Computed values

O vacancy at the 180° domain boundary on the (010) plane in polar Pca2₁ HfO2, with the tetragonal pattern kept and the polar layers in register, at -1% biaxial strain across the polar axis, charge 0, defect at (0.25, 0.75, 0.25) of the non-polar parent's cell, 3-fold O site, one defect per 53 Å² of wall, wall moving with oxygen staying in its cation tetrahedron / r2SCAN on r2SCAN+rVV10 geometries (remark: not checked against measurements) / migration barrier for the domain-wall step through the defect, easier direction: 0.104 eV / migration barrier for the domain-wall step through the defect, harder direction: 0.104 eV / ΔE_barrier for the DW to pass the defect, overall, easier direction: 0.303 eV / overall energy barrier for the domain wall to pass the defect, harder direction: 0.303 eV / clean-wall barrier for an equal wall area: 0.235 eV